DFT results

Calculations on NiPdPt2Co2 (space group P4mm) (-0.75% biaxial strain in the (001) plane) with DFT-PBEsol yield a volume of 12.7 Å³ per atom.
With MACE-MPA-0 (machine-learned potential), we obtain for Sn2CoAuNi8 (space group P3m1) a volume of 13.0 Å³ per atom.